First-principles data

* NiSc2 (space group #62): r2SCAN meta-GGA main component Vzz of the EFG tensor at Ni 3.68 ×10²¹ V/m², EFG asymmetry (Ni) 0.24, Ni quadrupolar coupling constant CQ (absolute value) 14.4 MHz, highest zero-field quadrupole resonance frequency of the Ni nuclei 7.27 MHz
* LaPt3In2 (space group Pnma): r2SCAN meta-GGA Drude plasma frequency 3.28 eV, RMS Fermi velocity 4.85 ×10⁵ m/s, ρλ 24.3 ×10⁻¹⁶ Ω m², ωp,min 2.23 eV, largest principal plasma frequency 4.42 eV, ρλ along the most favorable axis 14.1 ×10⁻¹⁶ Ω m²
* Bi4Pd3 (space group #12): r2SCAN meta-GGA N(EF) 0.38 per eV per atom
* Zn4PdNi3 (space group #166): r2SCAN meta-GGA ħω_p (intraband, unscreened) 6.24 eV, lowest volume plasmon energy Ep 13.65 eV, plasmonic figure of merit −ε′/ε″ at 633 nm 0.44, fraction of incident sunlight absorbed by an opaque specimen 36 %, VLT (10 nm film) 34 %, spectral width of the indefinite-permittivity range 0.00 eV
* Ca7In2Ga (space group C2/c): r2SCAN meta-GGA mean Bader basin volume V_Bader of Ca 19.1 Å^3, mean Bader basin volume V_Bader of In 67.9 Å^3, mean Bader basin volume V_Bader of Ga 62.4 Å^3
* FeMn2V3 (space group #123): r2SCAN meta-GGA shear modulus G 88.6 GPa, Young's modulus 206 GPa, transverse contraction ratio 0.16, mass density 6.65 g/cm^3, bulk modulus of elasticity 102 GPa, universal elastic anisotropy (AU) 0.02
* C14H15BrN2O2 (space group #5): r²SCAN+rVV10 electron effective mass 17.00 mₑ
* La4P2SeCl (space group #10): r²SCAN+rVV10 mean Bader basin volume V_Bader of La 23.5 Å^3, mean Bader basin volume V_Bader of P 31.3 Å^3, mean Bader basin volume V_Bader of Se 34.0 Å^3, mean Bader basin volume V_Bader of Cl 28.1 Å^3